Simulation summary

At the PBEsol level, about 5 Å of melt-quenched TaN sandwiched between fcc Rh(111) contacts (lowest in energy of 3 small cells sampled, bottom-to-top listing, close-packed rows in parallel, both electrodes aligned) (remark: the same calculation in r2SCAN missed its lab check; a learned potential made the glass) shows a rigid work of separation (at the weakest rigid cut) of 4.08 J/m², a relaxed work of separation (at the weakest rigid cut) of 3.91 J/m², a rigid work of separation (between the lower Rh and the TaN) of 5.77 J/m² and a rigid work of separation (between the TaN and the upper Rh) of 5.17 J/m².
At the ωB97M-V with measured sublimation enthalpies level, the reaction 1/2 [IrCl3]2(g) + 1/2 SiH3CH3(g) → Ir(s) + 1/2 SiCl3CH3(g) + 3/2 HCl(g) (remark: this method missed its lab check) shows a reaction enthalpy at 298 K of -3.84 eV.
At the r2SCAN+rVV10 level, the etch step (*Ge)2(*SiF)GeF + F2(g) → (*Ge)(*SiF)GeF2 + *GeF (F2 breaking the Ge-Ge back bond) on 2×1-reconstructed Si0.5Ge0.5(100) surface, one F per dimer atom (1.22 nm² slab cell) (remark: one random arrangement of the alloy) shows a length of the new Ge-F bond in the product (shorter of two) of 1.72 Å and a length of the new Ge-F bond in the product (longer of two) of 1.80 Å.
At the B2GP-PLYP-D3(BJ)//ωB97X-D3(BJ) level, the gas-phase dissociative ionization e⁻ + SiMe(NHMe) → SiMe⁺ + NHMe + 2 e⁻ (remark: not checked against measurements) shows a thermochemical threshold energy at 0 K of 11.23 eV.
At the ωB97X-D3(BJ) level, gaseous CF2BrI⁻ (doublet, anion of: bromodifluoroiodomethane) shows a Hirshfeld spin population on the Br atom of 0.15 and a Hirshfeld spin population on the I atom of 0.41.
According to PBE0-D3(BJ)/SMD//B3LYP-D4, the aqueous cleavage of the Si-O bond of Si(OH)3-OPO(OH)2 (a cluster model of phosphosilicate glass) by F⁻ (3 added explicit waters, c(etchant) = 1 mol/L, along the associative path) (remark: this method missed its lab check) has a Gibbs energy barrier at 25 °C (largest rise from the reactants or any minimum reached first) of 35.0 kJ/mol and a log10 of the Eyring rate per bond in s⁻¹ (25 °C, 1 mol/L of etchant) of 6.7.
According to optB88-vdW//rev-vdW-DF2, the reaction Al(CH3CH(CH2)CH3)2* + IrCl(CO)3* → Al(CH3CH(CH2)CH3)2Cl* + Ir(CO)3* on Al/Ir-terminated IrAl(110) (remark: this method puts whole depositions too far uphill; an adsorbate has partly split) has a reaction energy (each species adsorbed separately) of -0.71 eV.
According to ωB97M-V//ωB97X-D3(BJ), TiHCl2⁻ formation by gas-phase elimination of atomic H from TiH2Cl2⁻ (remark: not checked against measurements; unsure, as CCSD(T) disagrees) has a dissociation energy at 0 K of 2.66 eV.